RPBE on r²SCAN+rVV10 geometries gives one Cu atom on free-standing monolayer h-BN with a single B vacancy whose 3 rim atoms are replaced by O (remark: not checked against measurements) a barrier to pass through the sheet from where it lands of 2.51 eV.
HSE06 on r²SCAN geometries predicts that Te on N's site at the intrinsic stacking fault on (111) in GaN (space group F-43m) (charge +1) (remark: not checked against measurements) has a segregation energy (on the site nearest the fault plane, negative if bound, from the side of the polar fault on which the guest's energy is lower) of 0.233 eV and a segregation energy (on the lowest site near the fault, negative if bound, from the side of the polar fault on which the guest's energy is lower) of -0.079 eV.
r²SCAN+rVV10 predicts that Ca-Ge co-doped wurtzite AlN with 4.17% Ca and 4.17% Ge on the cation sites (stress-free, one quasi-random Al44Ca2Ge2N48 cell) has a mean Born effective charge of Al (perpendicular to c) of 2.54 e, a mean Born effective charge of Al (along c) of 2.69 e, a mean Born effective charge of Ca (perpendicular to c) of 2.16 e, a mean Born effective charge of Ca (along c) of 2.21 e, a mean Born effective charge of Ge (perpendicular to c) of 3.00 e and a mean Born effective charge of Ge (along c) of 3.18 e.
r²SCAN on HSE06 geometries predicts that O on N's site in BN (space group F-43m) (charge 0, spin 1/2, about Td symmetry, nucleus: N with 4 B at 1.56 Å, 2.92 Å from the atom with the most spin, mean of 24 alike) (remark: this charge is never the stable one; may not be the lowest state of this charge; not fully relaxed; the cell is far too small for this state; in a test radical the isotropic part was over 25% off the all-electron value) has an isotropic ¹⁴N hyperfine coupling a of 1.45 MHz and an axial ¹⁴N hyperfine coupling b (A∥ = a + 2b) of -0.02 MHz.
transition-state theory on rev-vdW-DF2//r²SCAN+rVV10 predicts that bis(ethylcyclopentadienyl)ruthenium adsorbed on a full inhibitor layer of acetic acid (bound by AcOH → C2H3O2* + ½ H2; 6.8 per nm²), less one molecule per cell, on bare Co(0001) (1.47 nm² cell, gas at 10 Pa) (remark: not checked against measurements; with estimated vibrations) has a log10 of the equilibrium fractional coverage by the intact molecule, ignoring reactions (250 °C) of -7.0.
r²SCAN+rVV10//rev-vdW-DF2 predicts that the reaction RuCl(CO)2* → Ru(CO)2* + Cl* on Al-terminated RuAl(100) (remark: this method puts whole depositions too far uphill) has a reaction energy (each species adsorbed separately) of -0.25 eV.
optB88-vdW//rev-vdW-DF2 predicts that splitting of chemisorbed SiBrCl into adsorbed SiCl and a bromine adatom on Si-terminated Mo₃Si(110) (remark: the same calculation in rev-vdW-DF2 missed its lab check) has an activation barrier from the adsorbed reactant of 0.28 eV.
RPBE ΔSCF on r²SCAN+rVV10 geometries gives an F atom (bonded to 3 Ru of the surface) of the adsorbed product of the step MoF6 → MoF5* + F* on clean Ru(0001) (coverage 0.99 per nm²) (remark: its lab check passed, but had no case like this; the product may have lower forms) a core-level F 1s binding energy (from the Fermi level, calibrated to one measured line) of 683.21 eV.
harmonic transition-state theory on optB88-vdW//rev-vdW-DF2 gives the reaction CH3OH* → CH2OH* + H* on Ru/Si-terminated CsCl-type RuSi(110) (remark: the same calculation in rev-vdW-DF2 missed its lab check on barriers) a log10 of the forward rate constant in s⁻¹ (200 °C) of 1.2, a log10 of the forward rate constant in s⁻¹ (300 °C) of 3.2, a log10 of the forward rate constant in s⁻¹ (400 °C) of 4.7, a log10 of the backward rate constant in s⁻¹ (300 °C, per site at unit coverages) of 8.0 and a log10 of the reaction probability per collision from the gas (300 °C) of -8.0.
ωB97M-V/SMD//B3LYP-D4 with no outer waters predicts that the aqueous [MnF(H₂O)₅]²⁺ ion (octahedral, quintet) has a HOMO energy of -11.335 eV, a LUMO energy (may be a diffuse state) of -2.068 eV, a continuum solvation energy of -983.5 kJ/mol and a dipole moment (about the center of mass) of 9.74 D.
ωB97M-V//ωB97X-D3(BJ) predicts that the gas-phase dissociation CoH⁻ → Co⁻ + H (remark: not checked against measurements; the double hybrid and the other functionals disagree; a ground state's spin is unsure) has a dissociation energy at 0 K of 2.33 eV.
PBEsol (partly with r²SCAN force constants) + T-matrix and Boltzmann transport predicts that a germanium-for-gallium substitution (Ge_{Ga}) in β-gallium sesquioxide (space group C2/m, no. 12) (tetrahedral Ga site, charge +1, no free-carrier scattering, averaged over directions) (remark: the same calculation in r2SCAN missed its lab check on dopants that give free carriers; the defect's scattering is probably a little low) has a threshold defect concentration (lowering the lattice thermal conductivity at 300 K by 10%) of 4.7e+20 cm⁻³.